DFT results

When Ti3Hf5C8 (space group C2/m, no. 12) is calculated with PET-OMat-S (machine-learned potential) (remark: doubtful: the cell and its end members may not have kept one structure), the TiC–HfC mixing energy (P63/mmc endmembers as reference) is 36.63 meV/atom.